Calculated properties

[DFT (r2SCAN)] FeGa3As4 in P-4m2: calculated energy gap = 0.89 eV
[hybrid DFT (HSE06)] As₂TeO₈ in P2₁/c: calculated energy gap = 3.42 eV